Simulation summary

[binary-encounter-Bethe (BEB) theory on Hartree-Fock orbitals with an ωB97M-V threshold] gaseous FeH(CO)3, name: tricarbonylhydridoiron (remark: not checked against measurements; Hartree-Fock's electronic state may differ from DFT's): ⟨σ_ion v⟩ for Maxwellian electrons at kT_e = 2 eV = 2.4e-16 m³/s, ⟨σ_ion v⟩ for Maxwellian electrons at kT_e = 3 eV = 1.6e-15 m³/s, ⟨σ_ion v⟩ for Maxwellian electrons at kT_e = 5 eV = 9.7e-15 m³/s, ⟨σ_ion v⟩ for Maxwellian electrons at kT_e = 10 eV = 5.6e-14 m³/s
[binary-encounter-Bethe (BEB) theory on Hartree-Fock orbitals with an ωB97M-V threshold] gaseous Ca(allyl)2, name: bis(allyl)calcium (remark: not checked against measurements): ⟨σ_ion v⟩ for Maxwellian electrons at kT_e = 2 eV = 1.7e-15 m³/s, ⟨σ_ion v⟩ for Maxwellian electrons at kT_e = 3 eV = 8.5e-15 m³/s, ⟨σ_ion v⟩ for Maxwellian electrons at kT_e = 5 eV = 3.9e-14 m³/s, ⟨σ_ion v⟩ for Maxwellian electrons at kT_e = 10 eV = 1.6e-13 m³/s